DFT results

Compound	Case	Method	Remark	Result
CH2CH* → CH2* + CH* on Hf/N-terminated HfN(100)	-	RPBE//rev-vdW-DF2	not checked against measurements	ΔE of reaction with adsorbates at infinite separation 1.31 eV
(111) surface of SrF2	reaction Sr* + 2 F* + 2 HI(g) → Sr vacancy + SrI2(g) + 2 HF(g) at a top Sr atom (originally bonded to 7 F), 1.29 nm² cell	RPBE//r²SCAN+rVV10	r2SCAN+rVV10 missed its lab check on which materials etch	overall reaction energy per removed atom 4.45 eV